DFT results

PET-MAD-S 1.6 (machine-learned potential) gives ScIn3N4 in P3m1, #156 (ε_biax = +1.6% in the (0001) plane, all other strains zero) an E_strain of 7.665 meV/atom and an average of the two in-plane principal stresses (tension taken as positive) of 4.871 GPa.

revPBE predicts that K2RuCl3Br3 in R3m, #160 (biaxially strained by +1% in the (0001) plane) has an electronic density of states near the Fermi level (within about 0.2 eV) of 0.656 states/eV per atom, a spin polarization near the Fermi level of -99.99 % and a largest on-site spin moment of 1.443 μB.

LDA (VWN) predicts that CaCu5-type YNi5 (remark: doubtful: the smearing may have much effect on the result) has a magnetization M of 0.0 μB/atom.

PBE gives a 2D form of GaS an in-plane ⟨Y2D⟩ of 77.99 N/m.

PBE predicts that Hf3Ge3N8 in R3 has an electron effective mass of 0.33 m_0.

SevenNet-0 (machine-learned potential) predicts that L21 Ni2MnGa (under uniaxial strain of -1.5% in the [111] direction) has a cell volume per atom of 12 Å³ per atom.

LDA predicts that a 2D form of ZrSeTe (biaxially strained in plane by -2%) (remark: doubtful) has a workfunction of 5.1 eV.

PBEsol predicts that MgCdZn2O4 in Amm2, #38 has an electron effective mass of 0.17 m_0.

PBEsol predicts that Pb2HfNbO6 in P4/mmm, #123 has a cell volume per atom of 14 Å³ per atom.

LDA gives YHF2 in P4/mmm a cell volume per atom of 19 Å³ per atom.

PBEsol predicts that B2NP in Cm, #8 (biaxially strained by -0.75% in the (001) plane) has a theoretical Eg (direct) of 1.026 eV.

PBE predicts that NbTi3O8 in C2/m, #12 (under uniaxial strain of -2.4% in the [100] direction) has a magnetization M of 0.0 μB/atom.

PBE+D3(BJ) gives InAl3As3Sb in Ima2 (on the lattice of GaAl3As3Sb) a theoretical Eg (direct) of 0.837 eV.

PBEsol gives GeCuPF in P4/mmm, #123 (with the lattice vectors of SnCuPF) a C13 of 30.37 GPa, a C33 of 242.1 GPa, a C44 of 29.02 GPa, a ν_VRH of 0.201, a polycrystalline longitudinal elastic wave velocity vl of 4.314 km s⁻¹ and a polycrystalline shear wave velocity of 2.640 km s⁻¹.

PBE predicts that PdZnP4 in Pc, #7 (under uniaxial strain of -2% in the [001] direction) has an electron effective mass of 0.29 m_0.

r2SCAN+D3(BJ) predicts that Mo4SSe7 in Pm, #6 (remark: doubtful) has an electron effective mass of 0.64 m_0.